DFT results

| Compound | System | Theory | Remark | Result |
|---|---|---|---|---|
| a-InGaZnO (In:Ga:Zn = 1:1:4) | O atom (neighbours Zn at 1.96 Å (which has 4 O), In at 2.06 Å (3 O), In at 2.06 Å (4 O); 4.24 Å from the defect) at an O vacancy holding one H (charge 0; as H on metal; the missing O was bonded to 1 Ga and 2 Zn; nearest metals Ga at 1.9 Å, Zn at 2.0 Å, Zn at 2.3 Å, In at 2.8 Å and Zn at 3.5 Å) | HSE06 on r2SCAN geometries | a learned potential made the glass; it may ionize in a larger cell; this form is never the stable one in HSE06 | s-orbital spin population in the atom's PAW sphere 0.008 electrons; p spin population ρp inside the atom's PAW sphere 0.096 electrons |
| InGaZnO4 (amorphous, low density, 4.75 g/cm³) | In atom (neighbours O at 2.10, 2.13, 2.16, 2.25 and 2.39 Å; nearest metal Zn at 3.19 Å; 3.67 Å from the defect) at an O vacancy (charge +1; the missing O was bonded to 1 In, 1 Ga and 2 Zn; nearest metals Ga at 2.0 Å, In at 2.1 Å, Zn at 2.7 Å, Zn at 2.8 Å and In at 3.3 Å) | r2SCAN | a learned potential made the glass; this form is never the stable one in HSE06 | s-orbital spin population in the atom's PAW sphere 0.025 electrons; p spin population ρp inside the atom's PAW sphere 0.020 electrons; nd↑ − nd↓ in the atom's PAW sphere 0.009 electrons |
| a-InGaZnO (In:Ga:Zn = 1:3:6) | Zn atom (neighbours O at 1.90, 1.96 and 1.98 Å; nearest metal Zn at 2.69 Å; 1.9 Å from the defect) at an O vacancy holding one H (charge 0; as H on metal; the missing O was bonded to 1 Ga and 3 Zn; nearest metals Zn at 1.5 Å, Zn at 1.9 Å, Zn at 2.3 Å, Ga at 2.5 Å and In at 3.6 Å) | r2SCAN | a learned potential made the glass; it may ionize in a larger cell; this form is never the stable one in HSE06 | s-orbital spin population in the atom's PAW sphere 0.052 electrons; p spin population ρp inside the atom's PAW sphere 0.057 electrons; nd↑ − nd↓ in the atom's PAW sphere 0.014 electrons |
| amorphous Ga-Zn-O with Ga:Zn = 5:1 | Ga atom (neighbours O at 1.82, 1.84, 1.87 and 1.93 Å; nearest metal Ga at 3.03 Å; 3.8 Å from the defect) at an O vacancy holding one H (charge 0; as H on metal; the missing O was bonded to 3 Ga; nearest metals Ga at 1.8 Å, Ga at 1.9 Å, Ga at 2.5 Å, Ga at 3.0 Å and Zn at 3.0 Å) | r2SCAN | a learned potential made the glass; this form is never the stable one in HSE06 | s-orbital spin population in the atom's PAW sphere -0.002 electrons; p spin population ρp inside the atom's PAW sphere -0.001 electrons; nd↑ − nd↓ in the atom's PAW sphere 0.001 electrons |
| amorphous Ga-Zn oxide (Ga:Zn = 2:1) | Zn atom (neighbours O at 2.04, 2.06, 2.09, 2.16 and 2.19 Å; nearest metal Ga at 2.93 Å; 5.68 Å from the defect) at an O vacancy holding one H (charge 0; as H on metal; the missing O was bonded to 2 Ga and 1 Zn; nearest metals Ga at 1.8 Å, Ga at 2.0 Å, Zn at 2.4 Å, Ga at 3.6 Å and Ga at 3.6 Å) | HSE06 on r2SCAN geometries | a learned potential made the glass; it may ionize in a larger cell; this form is never the stable one in HSE06 | s-orbital spin population in the atom's PAW sphere 0.008 electrons; p spin population ρp inside the atom's PAW sphere 0.004 electrons; nd↑ − nd↓ in the atom's PAW sphere 0.001 electrons |
| amorphous In-Ga-O with In:Ga = 1:2 | H atom (neighbours Ga at 1.70 Å (which has 4 O), In at 1.83 Å (4 O); nearest O at 2.25 and 2.50 Å) at an O vacancy with one H 2.4 Å away (charge 0; as H on metal; the missing O was bonded to 2 In and 1 Ga; the metals nearest to the vacant site are Ga at 1.7 Å, In at 2.0 Å, In at 2.6 Å, In at 3.1 Å and Ga at 3.5 Å) | HSE06 on r2SCAN geometries | a learned potential made the glass; this form is never the stable one in HSE06 | s-orbital spin population in the atom's PAW sphere 0.006 electrons |
| amorphous In-Ga-Zn oxide (In:Ga:Zn = 1:4:1) | Ga atom (neighbours O at 1.78, 1.84 and 1.95 Å; nearest metal Zn at 2.56 Å; 1.5 Å from the defect) with the most spin in its sphere at an O vacancy with one H 3.7 Å away (charge 0; as H on metal; the missing O was bonded to 3 Ga; the metals nearest to the vacant site are Ga at 1.5 Å, Zn at 2.1 Å, Ga at 2.6 Å, Ga at 3.1 Å and In at 4.0 Å) | HSE06 on r2SCAN geometries | a learned potential made the glass; this form is never the stable one in HSE06 | s-orbital spin population in the atom's PAW sphere 0.069 electrons; p spin population ρp inside the atom's PAW sphere 0.105 electrons; nd↑ − nd↓ in the atom's PAW sphere 0.020 electrons |
| amorphous Ga-Zn-O with Ga:Zn = 1:1 | Ga atom (neighbours O at 1.79, 1.84, 1.87 and 1.89 Å; nearest metal Zn at 2.80 Å; 6.04 Å from the defect) at an O vacancy holding one H (charge 0; as H on metal; the missing O was bonded to 1 Ga and 3 Zn; nearest metals Zn at 1.7 Å, Zn at 2.0 Å, Ga at 2.2 Å, Zn at 2.7 Å and Zn at 3.0 Å) | LAK on r2SCAN geometries | a learned potential made the glass; it may ionize in a larger cell; this form is never the stable one in HSE06 | s-orbital spin population in the atom's PAW sphere 0.004 electrons; p spin population ρp inside the atom's PAW sphere 0.002 electrons; nd↑ − nd↓ in the atom's PAW sphere 0.000 electrons |